Calculated properties

- orthorhombic MnNi4 (space group Cmmm): r²SCAN volume 11.1 Å3/atom
- diaspore-type scandium oxyhydroxide: AMSET without the carriers' screening of phonons (r2SCAN's bands fitted to HSE06's, with spin-orbit coupling) n-type carrier mobility at 300 K computed with AMSET 11 cm²/(V s), n-type PF_max at 300 K calculated with AMSET 9.9 μW/(cm K²), S (AMSET, ne = 10¹⁹ cm⁻³, T = 300 K) -473 μV/K, maximum n-type thermoelectric figure of merit at 300 K for an assumed κL 0.26, AMSET-calculated n-type mobility at 300 K along the axis with the second-highest mobility 10 cm²/(V s), 1/τ_POP (electrons, pure crystal, 300 K) 61.4 per ps
- orthorhombic NiGaAlO4 (space group Imma): r²SCAN volume 9.6 Å3/atom
- Cd3MnTe4 (space group I-42m): HSE06 theoretical direct band gap 1.89 eV
- cubic vanadium carbide, (100) surface plane: r²SCAN workfunction 4.28 eV; vs lab value: VC (Fm-3m): work function = 3.85 eV (298 K)
- orthorhombic K2SnTe3 (space group Cmce): r2SCAN+rVV10 magnetic moment 0.00 μ_B/atom
- monoclinic KTa2Te4 (space group C2/m): r²SCAN median-to-maximum ratio of the plasma frequencies along the three principal axes 0.53, solar absorptance αs (flat surface) 66 %, negative of the ratio of the real to the imaginary part of the permittivity at 1550 nm 0.00, reflectance at 1550 nm 39 %, polarization-dependent reflectance difference (1550 nm) 44 points
- trigonal ZrSn2O6 (space group P-31m): HSE06 theoretical direct band gap 5.02 eV, theoretical energy gap including spin-orbit interaction 5.02 eV